Formula & Space group & Case & Functional & Formation energy [eV per atom] \\
\hline
Na2Sn(OH)6 & R-3 & - & r²SCAN+rVV10 & -1.5 \\
Cu3Au-type Mn$_3$Sb & - & - & r2SCAN & -0.1 \\
Sc$_5$Zr$_3$N$_8$ & R$\bar{3}$m, rhombohedral & - & r²SCAN+rVV10 & -2.2 \\
Ho$_8$Ni$_{16}$Al$_{40}$C & Fmmm, orthorhombic & no spin & r2SCAN & -0.6 \\